Q: What does DFT (PBE) give for LaNb6S8 [R-3]?
A: The magnetic moment per atom is 0.00 Bohr magnetons per atom.

Q: What does DFT (r2SCAN) give for OsIrCu2Zn4 [Amm2]?
A: The modulus of rigidity (G) is 57 GPa and the E-modulus is 155 GPa.

Q: What does DFT (r2SCAN) give for Cs2SnBiAs [Ima2]?
A: The ρ_calc is 4.84 g/cc and the cohesive energy is 2.45 eV atom⁻¹.

Q: What does hybrid DFT (HSE06) give for Na2Li3B5O10 [P21/c]?
A: The calculated Eg (direct) is 6.91 eV and the ρ_calc is 2.34 g/cc.